First-principles data

Calculations on an O atom (neighbours Zn at 1.82 Å (which has 3 O), Ga at 1.84 Å (4 O), Zn at 1.94 Å (4 O); 2.92 Å from the defect) at an O vacancy holding one H (charge -1; as H on metal; the missing O was bonded to 1 Ga and 2 Zn; nearest metals Ga at 1.8 Å, Zn at 2.3 Å, Zn at 2.7 Å, In at 3.1 Å and Ga at 3.8 Å) in reduced-density amorphous InGaZnO4 (ρ = 4.75 g cm⁻³) with HSE06 on r2SCAN geometries (remark: such values missed their lab check; a learned potential made the glass; metals trap two of the electrons, and in HSE06 such forms are almost never as stable as charge +1) yield a ¹⁷O C_Q of 4.69 MHz and an EFG tensor asymmetry of 0.49.